When Ta2Mo3C2N3 (space group P3m1) is calculated with MACE-MPA-0 (machine-learned potential), the volume is 10.6 Å³/atom.
We ran HSE06 on KBiZr2O6 (space group R3) and found that its theoretical band gap is 4.92 eV.
When LaCoZn3 (space group Pm-3m) (at 15 GPa) is calculated with MACE-MPA-0 (machine-learned potential), the volume is 17.3 Å³/atom.
We ran HSE06 on Cs2HfF4Br2 (space group C2/m) (+2% (001) biaxial strain) and found that its theoretical band gap is 6.26 eV.